Simulation summary

* gas-phase reaction AlH2Cl → AlHCl + H: r2SCAN-D4//PBE0-D3(BJ) (remark: not checked against measurements) BDE at 298 K 333.7 kJ/mol
* gas-phase reaction VI3 → VI2 + I: ωB97M-V//PBE0-D3(BJ) (remark: unsure, as CCSD(T) disagrees) BDE at 298 K 170.5 kJ/mol, Gibbs free energy of reaction at 298 K and 1 bar 136 kJ/mol, Gibbs free energy of reaction at 500 K and 1 bar 111 kJ/mol, Gibbs free energy of reaction at 700 K and 1 bar 87 kJ/mol